Computed values

[r²SCAN] Mg₄AgAu₃ (No. 229): density of states within about 0.4 eV of the Fermi level = 0.274 states/eV per atom, energy of mixing from MgAu and MgAg in the Pm-3m structure = -5.772 meV/atom
[PBE] Ti₂MoCo₂Si₃ (No. 63): density of states within about 0.4 eV of the Fermi level = 0.575 states/eV per atom, energy of mixing from Ti3Co2Si3 and Mo3Co2Si3 in the Cmcm structure = -55.32 meV/atom
[PBE] Ta₂NbSb (No. 40): density of states within about 0.4 eV of the Fermi level = 0.512 states/eV per atom, energy of mixing from Nb3Sb and Ta3Sb in the Pm-3n structure = -0.062 meV/atom
[LDA] LiTi₂O₄ (No. 141), Fe_Li, 1 of 4 replaced: density of states within about 0.4 eV of the Fermi level = 0.525 states/eV per atom, spin polarisation near the Fermi level = -31.44 %, net spin moment of the cell = 2.863 μB, largest spin moment on one atom = 3.325 μB